Crystal	Space group	Method	Magnetic moment [μB per atom]
SnMn5O8	P1	r²SCAN+U	0.0
Al3Au2Ti3	Pmmm	DFT (r2SCAN)	0.0
NiCoCaGe2	I-4m2	DFT (r2SCAN)	0.0
Ta2Te3Se	P-6m2	r²SCAN+rVV10	0.2
umangite (Cu3Se2)	-	DFT (r2SCAN)	0.1
IrNiLa4	C2/m	DFT (r2SCAN)	0.1
CrHfGe	P-62m	DFT (r2SCAN)	0.7
MnTl3Na3Br8	R-3m	r²SCAN+U+rVV10	0.0
In2PtY8	C2/m	DFT (r2SCAN)	0.0
K4Ac3US8	R-3m	r²SCAN+rVV10	0.0
Mn2Rb3Cl2F5	I4/mmm	r²SCAN+U	0.0
Ti4UCa3O12	Pm	r²SCAN+U	0.2
Ag2Co2La7	Cmmm	DFT (r2SCAN)	0.0
TiZrEuSrO6	F-43m	DFT (r2SCAN)	0.7
SnIrNi14	Amm2	DFT (r2SCAN)	0.6
VLiF3	R3c	r²SCAN+U	0.6
IrVP	Pnma	DFT (r2SCAN)	0.0
UCe2La3N6	C2/m	DFT (r2SCAN)	0.0
RhMn3La2P4	P-4m2	DFT (r2SCAN)	0.4
CoNiAs	P4/nmm	DFT (r2SCAN)	0.0
Cs4Sc3PaSe8	R-3m	r²SCAN+rVV10	0.0
PaNa2Se3	C2/m	r²SCAN+rVV10	0.0
VInMgO4	P4_1	r²SCAN+U	0.3
ZnCr2O9P2	Pnma	r²SCAN+U	0.4
TiCrLaO6	P-31c	r²SCAN+U	0.1
Sn2AlBa3	Pnma	DFT (r2SCAN)	0.0
Ag7RhF12	R-3	DFT (r2SCAN)	0.1
AlMnCrB2	Amm2	DFT (r2SCAN)	0.0
MnAgOTe	P4/nmm	DFT (r2SCAN)	0.0
IrScCaO6	P-31c	DFT (r2SCAN)	0.2
FeVSi	Pnma	DFT (r2SCAN)	0.0
VNaKSe3	C2/c	r²SCAN+rVV10	0.2